DFT results

With HSE06 (on a learned potential's structures, which DFT didn't relax again where its forces were small, with any size correction from that potential's own relaxations, and in HSE06's lattice), we obtain for Cs₃K(SO₄)Te [P2₁/m] a HSE06 migration barrier of interstitial Cu along the lowest-energy path of 0.29 eV.
With a search for hops corrected in HSE06 (with a learned potential, which alone relaxed some or all structures), we obtain for SrLa2O4 [Pnma] (ion: Cu, by: interstitial, directions: 1) (remark: here with no correction for the supercell's size) a HSE06 migration barrier of interstitial Cu along the lowest-energy path of 0.96 eV.
With a search for hops corrected in HSE06 (with a learned potential, which alone relaxed some or all structures), we obtain for Lu₂Mg₃O₆ [C2/m] (ion: Cu, by: interstitial, directions: 1) a HSE06 migration barrier of interstitial Cu along the lowest-energy path of 3.87 eV.
With a search for hops corrected in HSE06 (with a learned potential, which alone relaxed some or all structures), we obtain for Mg₃V₂O₈ (magnesium orthovanadate) [P4₃32] (ion: Cu, by: interstitial, directions: 1) a HSE06 migration barrier of interstitial Cu along the lowest-energy path of 2.31 eV.
With HSE06 (on a learned potential's structures, which DFT didn't relax again where its forces were small, with any size correction from that potential's own relaxations, and in HSE06's lattice), we obtain for CaSn₂O₅ [Cmcm] (ion: Cu, by: interstitial, directions: 1) (remark: here with no correction for the supercell's size) a HSE06 migration barrier of interstitial Cu along the lowest-energy path of 1.30 eV.
Calculations on Bi₂O₃ (bismuth trioxide) [Pa-3] (ion: Cu, by: interstitial, directions: 1) with HSE06 (on a learned potential's structures, which DFT didn't relax again where its forces were small, with any size correction from that potential's own relaxations, and in HSE06's lattice) (remark: here with no correction for the supercell's size) yield a HSE06 migration barrier of interstitial Cu along the lowest-energy path of 0.86 eV.
Calculations on La₂Ti₃O₉ [P-3c1] (ion: Cu, by: interstitial, directions: 1) with a search for hops corrected in HSE06 (with a learned potential, which alone relaxed some or all structures) yield a HSE06 migration barrier of interstitial Cu along the lowest-energy path of 4.14 eV.
With HSE06 (on a learned potential's structures, which DFT didn't relax again where its forces were small, with any size correction from that potential's own relaxations, and in HSE06's lattice), we obtain for NiGeO3 [R-3] (ion: Cu, by: interstitial, directions: 1) a HSE06 migration barrier of interstitial Cu along the lowest-energy path of 1.38 eV.
With a search for hops corrected in HSE06 (with a learned potential, which alone relaxed some or all structures), we obtain for TiSi2O6 [Pbcn] (ion: Cu, by: interstitial, directions: 1) a HSE06 migration barrier of interstitial Cu along the lowest-energy path of 1.71 eV.
With a search for hops corrected in HSE06 (with a learned potential, which alone relaxed some or all structures), we obtain for Rb₂Hf₃Te₇ [P6₃/m] (ion: Cu, by: interstitial, directions: 1) (remark: here with no correction for the supercell's size) a HSE06 migration barrier of interstitial Cu along the lowest-energy path of 1.60 eV.
Calculations on weberite-type Y₃TaO₇ [C222₁] with HSE06 (on a learned potential's structures, which DFT didn't relax again where its forces were small, with any size correction from that potential's own relaxations, and in HSE06's lattice) yield a HSE06 migration barrier of interstitial Cu along the lowest-energy path of 1.02 eV.
With HSE06 (on a learned potential's structures, which DFT didn't relax again where its forces were small, with any size correction from that potential's own relaxations, and in HSE06's lattice), we obtain for Mg₂Sc₂Sn₂O₉ [P-3] a HSE06 migration barrier of interstitial Cu along the lowest-energy path of 1.01 eV.